At the RPBE level, the Fe$_3$Ga$_2$(11-2) surface (C2/m) (slab: large) shows an E$_{ads}$(O) from RPBE of -0.01 eV.
At the RPBE level, the Tl$_2$Mn$_2$O$_7$(111) surface (Fd-3m) shows an E$_{ads}$(O) from RPBE of 2.80 eV.
According to RPBE, the Fe$_7$Pd$_3$(010) surface (C2/m) (slab: large) has an E$_{ads}$(O) from RPBE of -0.62 eV.
According to RPBE, the Cu$_{12}$Al(310) surface (Im-3) (remark: relaxed again to a volume 8% larger than its try's) has an E$_{ads}$(O) from RPBE of -0.06 eV, a *CO adsorption energy ΔE from RPBE of -0.55 eV and an E$_{ads}$(O) − E$_{ads}$(CO) (RPBE) of 0.49 eV.
At the RPBE level, the (112) surface of Pt5AlSi (P4/mmm) shows an E$_{ads}$(O) from RPBE of 0.40 eV, a *CO adsorption energy ΔE from RPBE of -1.59 eV and an E$_{ads}$(O) − E$_{ads}$(CO) (RPBE) of 1.99 eV.
At the RPBE level, Pd$_{16}$B$_3$ (C2/c) shows an E$_{ads}$(O) from RPBE of 0.48 eV.
According to RPBE, the Ba$_2$Cu$_3$Ag$_{14}$(10-11) surface (R-3m) (remark: relaxed again to a volume 8% larger than its try's) has an E$_{ads}$(O) from RPBE of 0.07 eV, a *CO adsorption energy ΔE from RPBE of -0.69 eV and an E$_{ads}$(O) − E$_{ads}$(CO) (RPBE) of 0.76 eV.
According to RPBE, the (010) surface of YPd5Tl (Cmmm) (slab: large) has an E$_{ads}$(O) from RPBE of 2.36 eV.
According to RPBE, the (001) surface of Cu13NiO8 (Cm) (slab: large) (remark: relaxed again to a volume 11% larger than its try's) has an E$_{ads}$(O) from RPBE of 2.21 eV, a *OH adsorption energy ΔE from RPBE of 0.83 eV and an E$_{ads}$(O) − E$_{ads}$(OH) (RPBE) of 1.38 eV.
At the RPBE level, the (100) surface of Sc3ZrP4 (Pm-3m) (slab: large) shows an E$_{ads}$(O) from RPBE of 0.39 eV.
According to RPBE, the Hf$_6$Ag$_2$Hg$_4$N$_3$(001) surface (C2/m) (slab: large) has an E$_{ads}$(O) from RPBE of 1.69 eV.
At the RPBE level, the CsBa$_4$Si$_5$(010) surface (Cmcm) (remark: relaxed again to a b axis 8% longer than its try's) shows an E$_{ads}$(O) from RPBE of -1.60 eV.
At the RPBE level, the (001) surface of KY2Bi20Cu12O24Se10 (P4mm) (remark: relaxed again to a c axis 9% longer than its try's) shows an E$_{ads}$(O) from RPBE of 0.78 eV.
At the RPBE level, the 1T-platinum diselenide(0001) surface shows an E$_{ads}$(O) from RPBE of 2.45 eV, a *OOH adsorption energy ΔE from RPBE of 5.14 eV and an E$_{ads}$(O) − E$_{ads}$(OOH) (RPBE) of -2.69 eV.
At the RPBE level, the MgCr$_2$Pt$_9$(113) surface (P4/mmm) shows an E$_{ads}$(O) from RPBE of 0.30 eV, a *CO adsorption energy ΔE from RPBE of -1.48 eV and an E$_{ads}$(O) − E$_{ads}$(CO) (RPBE) of 1.78 eV.
At the RPBE level, the Ni$_{30}$OsSi$_9$(211) surface (Cm) shows an E$_{ads}$(O) from RPBE of 0.05 eV, an E$_{ads}$(N) from RPBE of -0.35 eV and a nitrogen adsorption energy minus oxygen adsorption energy calculated with the RPBE functional of -0.40 eV.